First-principles data

crystal, symmetry, theory, theoretical band gap [eV]
BiZrO4, P-1, HSE06, 2.1
RbSb2Se4, P-1, G0W0 with spin-orbit coupling, 1.7